{"compound": "IrAl", "space_group": "Pm-3m", "system": "randomly placed interstitial N atoms, 6.1 per 100 lattice sites, initial site selected by a machine-learning potential", "method": "DFT (PBEsol)", "remark": "the interstitials may not be on their most stable site; many interstitials left their starting site", "change in energy per interstitial (if begun instead on the site that a DFT search chose) [eV]": -0.08}
{"compound": "titanium disilicide", "space_group": "Cmcm", "system": "randomly placed interstitial O atoms, 3.0 defects per 100 lattice sites", "method": "r²SCAN on PBEsol geometries", "remark": "the interstitials may not be on their most stable site", "change in energy per interstitial (if begun instead on the site that a later DFT search found) [eV]": -0.19}